Crystal  Symmetry  System  Theory  Remark  Result
calcium lanthanum cobalt germanide CaLaCo$_{4}$Ge$_{4}$  P4/mmm  -  GGA-PBEsol  -  electronic density of states near the Fermi level (within about 0.4 eV) 0.715 states/eV per atom
nine-layer rhombohedral BaRuO$_{3}$  -  fluorine substitutional on oxygen (site 2 of 2), substituted fraction x = 1/18  r2SCAN meta-GGA  -  electronic density of states near the Fermi level (within about 0.4 eV) 0.544 states/eV per atom
Ba$_{2}$Ag$_{3}$GaAl$_{4}$ intermetallic  C222  -  r2SCAN meta-GGA  -  electronic density of states near the Fermi level (within about 0.4 eV) 0.531 states/eV per atom
hafnium zinc antimonide Hf$_{5}$ZnSb$_{3}$  P6$_{3}$/mcm  indium substitutional on antimony, x_In = 16.7%  HSE06 hybrid DFT  -  electronic density of states near the Fermi level (within about 0.4 eV) 0.399 states/eV per atom
titanium aluminum boride Ti$_{3}$AlB$_{4}$  Pmmm  -  HSE06 hybrid DFT  -  electronic density of states near the Fermi level (within about 0.4 eV) 0.312 states/eV per atom
barium strontium ruthenium oxide Ba$_{2}$SrRuO$_{6}$  I4/m  -  HSE06 hybrid DFT  not the ground state  electronic density of states near the Fermi level (within about 0.4 eV) 0.046 states/eV per atom; spin polarisation near the Fermi level 90.51 %; largest atomic spin magnetic moment 1.178 μ_B
ThSi2-type YSi$_{2}$  -  niobium substitutional on silicon, substituted fraction x = 1/20  GGA-PBEsol  -  electronic density of states near the Fermi level (within about 0.4 eV) 0.469 states/eV per atom
vanadium molybdenum nitride VMoN$_{2}$  P$\bar{6}$m2  antimony substitutional on vanadium, substituted fraction x = 1/9  r2SCAN meta-GGA  -  electronic density of states near the Fermi level (within about 0.4 eV) 0.468 states/eV per atom
PtNi$_{5}$GeSi$_{5}$  Pm  neutral boron at an interstitial site, 24-atom supercell  SG4  -  electronic density of states near the Fermi level (within about 0.4 eV) 0.339 states/eV per atom
PtCu$_{3}$Al$_{3}$ intermetallic  R3m  -  GGA-PBEsol  -  electronic density of states near the Fermi level (within about 0.4 eV) 0.343 states/eV per atom
tantalum molybdenum nitride TaMo$_{7}$N$_{8}$  Cm  -  GGA-PBEsol  -  electronic density of states near the Fermi level (within about 0.4 eV) 0.424 states/eV per atom
magnesium rhodium nickel carbide MgRh$_{2}$NiC  P4/mmm  cobalt substitutional on rhodium, substituted fraction x = 1/12  GGA-PBEsol  -  electronic density of states near the Fermi level (within about 0.4 eV) 0.451 states/eV per atom
Hf$_{2}$ZrAl intermetallic  P4/mmm  lead substitutional on aluminum, substituted fraction x = 1/8  GGA-PBEsol  -  electronic density of states near the Fermi level (within about 0.4 eV) 0.835 states/eV per atom
In$_{4}$N$_{2}$PAs  P3m1  -  DFT-LDA  -  electronic density of states near the Fermi level (within about 0.4 eV) 0.107 states/eV per atom
yttrium iron germanide YFeGe$_{2}$  R$\bar{3}$m  neutral vacant yttrium site, 32-atom supercell  r2SCAN+rVV10  not the ground state  electronic density of states near the Fermi level (within about 0.4 eV) 0.509 states/eV per atom; spin polarisation near the Fermi level -46.70 %; largest atomic spin magnetic moment 2.737 μ_B
Ca2AgIn8  P4/mmm  -  DFT-LDA  -  electronic density of states near the Fermi level (within about 0.4 eV) 0.440 states/eV per atom